Calculated properties

Fr2AuCl5 (P4/mmm), on the lattice of Fr2CuCl5 / HSE06 / calculated band gap: 0.00 eV
Rb2K2Sr3CaP4 (Fmm2) / DD-r2SCANH / calculated band gap: 2.39 eV
SrPdAuSiGe (C2) / HSE06 / calculated band gap: 0.00 eV
SrMgAl3 (I-4m2) / HSE06 / calculated band gap: 0.00 eV
Pb2CdSnTe4 (P4mm) / vdW-DF3-opt2 / calculated band gap: 0.00 eV
Mg2AuCu (Fm-3m) / HSEsol+SOC / calculated band gap: 0.00 eV
L10 MnNi / PBEsol (remark: doubtful: it relaxed to a cell whose proportions differ from the given one's by over 8%) / calculated band gap: 0.00 eV [lab value: MnNi (L1_0, P4/mmm): band gap = 0 eV (a metal, no gap)]
MgCdSe2 (Cm), pressure: 1 GPa / GW (G₀W₀@HSE06) / calculated band gap: 3.13 eV